{"compound": "Co3La3Sb", "space_group": "P6_3/m", "method": "HSE12s", "density of states within about 0.4 eV of the Fermi level [states/eV per atom]": 0.632, "spin polarisation near the Fermi level [%]": 5.26, "largest spin moment on one atom [μB]": 2.436}
{"compound": "MgS", "space_group": "P4_2/mnm", "system": "(001) face, 10.2 Å film", "method": "HSE12", "electron affinity [eV]": 2.47}